Calculated properties

We ran r²SCAN on platinum germanide (Pt3Ge2) (space group Cmcm, #63) and found that its γ_min for Γ-point modes with ω > 50 cm⁻¹ is 1.57, its Gruneisen parameter of the highest-frequency Gamma-point phonon is 1.71, its dω/dP of the highest-frequency Γ-point mode is 2.22 cm⁻¹ per GPa, its maximum phonon frequency ω_max at the Gamma point (no NAC) is 235 cm-1, its pressure coefficient of the highest-frequency Raman mode is 2.22 cm⁻¹ per GPa and its bulk modulus from hydrostatic compression is 181 GPa.

We ran r²SCAN on lutetium ruthenium silicide (LuRu2Si2) (space group I4/mmm, #139) and found that its γ_min for Γ-point modes with ω > 50 cm⁻¹ is 0.70, its Gruneisen parameter of the highest-frequency Gamma-point phonon is 2.43, its dω/dP of the highest-frequency Γ-point mode is 6.15 cm⁻¹ per GPa, its maximum phonon frequency ω_max at the Gamma point (no NAC) is 431 cm-1, its pressure coefficient of the highest-frequency Raman mode is 6.15 cm⁻¹ per GPa and its bulk modulus from hydrostatic compression is 170 GPa.

We ran r²SCAN on yttrium aluminum germanide (YAl2Ge2) (space group P-3m1, #164) and found that its γ_min for Γ-point modes with ω > 50 cm⁻¹ is 1.13, its Gruneisen parameter of the highest-frequency Gamma-point phonon is 1.54, its dω/dP of the highest-frequency Γ-point mode is 5.95 cm⁻¹ per GPa, its maximum phonon frequency ω_max at the Gamma point (no NAC) is 301 cm-1, its pressure coefficient of the highest-frequency Raman mode is 5.95 cm⁻¹ per GPa and its bulk modulus from hydrostatic compression is 78 GPa.

When La2SiP (space group Cmcm, #63) is calculated with r²SCAN, the γ_min for Γ-point modes with ω > 50 cm⁻¹ is -0.14, the Gruneisen parameter of the highest-frequency Gamma-point phonon is 2.11, the dω/dP of the highest-frequency Γ-point mode is 8.51 cm⁻¹ per GPa, the maximum phonon frequency ω_max at the Gamma point (no NAC) is 282 cm-1, the pressure coefficient of the highest-frequency Raman mode is 8.51 cm⁻¹ per GPa and the bulk modulus from hydrostatic compression is 70 GPa.

We ran r²SCAN on LaCuOTe (lanthanum copper oxytelluride) (space group P4/nmm, #129) and found that its γ_min for Γ-point modes with ω > 50 cm⁻¹ is 0.55, its Gruneisen parameter of the highest-frequency Gamma-point phonon is 0.55, its dω/dP of the highest-frequency Γ-point mode is 3.19 cm⁻¹ per GPa, its maximum phonon frequency ω_max at the Gamma point (no NAC) is 410 cm-1, its ∂ω/∂P (highest-energy Raman-active phonon) is 4.59 cm⁻¹ per GPa and its bulk modulus from hydrostatic compression is 71 GPa.

When calcium cobalt silicide (CaCo2Si2) (space group I4/mmm, #139) is calculated with r²SCAN, the γ_min for Γ-point modes with ω > 50 cm⁻¹ is 0.85, the Gruneisen parameter of the highest-frequency Gamma-point phonon is 1.10, the dω/dP of the highest-frequency Γ-point mode is 3.80 cm⁻¹ per GPa, the maximum phonon frequency ω_max at the Gamma point (no NAC) is 403 cm-1, the pressure coefficient of the highest-frequency Raman mode is 3.80 cm⁻¹ per GPa and the bulk modulus from hydrostatic compression is 116 GPa.

When AlGe2Bi (space group I-42d) is calculated with r2SCAN+rVV10, the γ_min for Γ-point modes with ω > 50 cm⁻¹ is -0.65, the Gruneisen parameter of the highest-frequency Gamma-point phonon is 1.44, the pressure coefficient of the highest-frequency Raman mode is 9.57 cm⁻¹ per GPa, the dω/dP of the highest-frequency Γ-point mode is 9.57 cm⁻¹ per GPa, the maximum phonon frequency ω_max at the Gamma point (no NAC) is 368 cm-1 and the bulk modulus from hydrostatic compression is 55 GPa.

When zirconium nickel silicide (ZrNi2Si2) (space group I4/mmm, #139) is calculated with r²SCAN, the γ_min for Γ-point modes with ω > 50 cm⁻¹ is 1.52, the Gruneisen parameter of the highest-frequency Gamma-point phonon is 1.89, the dω/dP of the highest-frequency Γ-point mode is 5.09 cm⁻¹ per GPa, the maximum phonon frequency ω_max at the Gamma point (no NAC) is 493 cm-1, the pressure coefficient of the highest-frequency Raman mode is 5.09 cm⁻¹ per GPa and the bulk modulus from hydrostatic compression is 183 GPa.